Computed values

compound & system & functional & remark & ΔBE (Si 2p, same atom, with defect minus without) [eV] \\
\hline
SiO2-on-silicon system with (001) substrate orientation & Si atom (bonded to 3 O at 1.61 to 1.63 Å and 1 S at 2.12 Å; bonded to the added S; 3.2 Å into the amorphous SiO2 from the interface) at a Si dangling bond (backed by three O) with added SH (charge 0; 3.3 Å into the amorphous SiO2 from the interface) in a stack & r2SCAN ΔSCF on HSE06 geometries & atoms' shifts narrowly missed their lab check; one small model of the interface; the frozen core made Si's shifts 12% too large in test molecules & 0.42 \\